We ran rev-vdW-DF2 on the band of the bend of OH bonded to Si (mixed with the Si-O stretch of OH bonded to Si; the higher in wavenumber of 2 such; one mode per cell) at the reacting site after the step Hf-O-H* + SiCl4 → Hf-O-SiCl3* + HCl (earlier: HfCl4 binds at O-H and loses Cl as HCl, then H2O replaces the grafted group's Cl with OH, releasing HCl (three times)) on α-cristobalite SiO2(101) with 4.9 single silanols per nm² (1.6 nm² cell) (remark: not checked against measurements; the product may have lower forms) and found that its infrared intensity per cell for polarization perpendicular to the surface is 4.2 km/mol.